First-principles data

B2 AlIr (No. 221)
functional: GGA-PBEsol
remark: doubtful: the average over energy may be far from the value at the Fermi level itself, and can even change the other way
density of states N(E) averaged over approximately E_F ± 0.2 eV: 0.311 states/eV per atom

NbV (No. 65)
functional: GGA-PBE
calculated VBM–CBM gap: 0.00 eV

MgSnS2 (P4mm)
functional: rev-vdW-DF2
min. optical phonon freq. at Γ (imag. as negative): 68.06 cm⁻¹

K2ZrMoO6 (No. 123), at 6 GPa
functional: GGA-PBE
atomic volume: 13.1 Å^3/atom